Calculated properties

Compound; Case; Functional; Remark; Result
Dy-doped wurtzite AlN with Dy on 8.33% of cation sites; zero stress, single Al44Dy4N48 SQS, homogeneous polarization switching via the nonpolar h-BN-like phase; r2SCAN+rVV10; 4f levels left out; "transition-state cell volume normalized per cation site 20.63 Å^3; c/a ratio in the transition-state geometry 1.269; calculated band-gap energy (at the transition state) 3.27 eV"
polar o-Hf0.5Zr0.5O2 with 3.12% of the cations replaced by Mg and 1.56% of the O sites left vacant as compensation; (111) layer under equibiaxial strain of -2%, one Zr16Hf15MgO63 special quasi-random cell, domain-wall-free switching with interchange of spacer and polar sublayers; r2SCAN+rVV10; -; "transition-state cell volume normalized per cation site 33.29 Å^3; calculated band-gap energy (at the transition state) 4.30 eV"
monoclinic (P21/c) ZrO2 with Er on 6.25% of the cation sites and compensating vacancies on 1.56% of the O sites; clamped to the polar phase's (111) plane at +2% biaxial strain, in its own lowest orientation, one quasi-random Zr30Er2O63 cell; r2SCAN+rVV10; -; "cell volume normalized per cation site 34.29 Å^3; (σxx + σyy)/2 with z along the plane normal, tensile positive -2.2 GPa"
polar orthorhombic (Pca21) ZrO2 with Y on 6.25% of the cation sites, compensating vacancies on 1.56% of the O sites and uncompensated vacancies on 1.56% of the O sites; stress-free, one quasi-random Zr30Y2O62 cell, uniform polarization reversal through the tetragonal structure; r2SCAN+rVV10; -; "transition-state cell volume normalized per cation site 34.21 Å^3; calculated band-gap energy (at the transition state) 1.41 eV"